Simulation summary

Q: What does r²SCAN give for PrGdAg2O4 (praseodymium gadolinium silver oxide) (P-3m1, no. 164)?
A: The M_tot (excl. Pr 4f) is 0.00 μB per formula unit.

Task: estimate the r2SCAN+rVV10 result for CePrBr5 (cerium praseodymium bromide) (P2_1/m, no. 11).
Answer: M_tot (excl. Pr 4f) 2 μB per formula unit and magnetic polarization J without the 4f moments of praseodymium 0.11 T

Q: What does r2SCAN+rVV10 give for Rb4Ce3PrS8 (rubidium cerium praseodymium sulfide) (R-3m, no. 166)?
A: The M_tot (excl. Pr 4f) is 1 μB per formula unit and the magnetic polarization J without the 4f moments of praseodymium is 0.025 T.

Task: estimate the r²SCAN result for Cu2GdPrO2Se2 (P4mm, no. 99).
Answer: M_tot (excl. Pr 4f) 0.00 μB per formula unit

Q: What does r²SCAN give for CePrN2 (cerium praseodymium nitride) (R-3m, no. 166)?
A: The M_tot (excl. Pr 4f) is 0.00 μB per formula unit.

Task: estimate the r2SCAN+rVV10 result for PrYbSe3 (Cmcm).
Answer: M_tot (excl. Pr 4f) 0.00 μB per formula unit

Task: estimate the r²SCAN result for Na2CePrS4 (sodium cerium praseodymium sulfide) (P2/m, no. 10).
Answer: M_tot (excl. Pr 4f) 1 μB per formula unit and magnetic polarization J without the 4f moments of praseodymium 0.058 T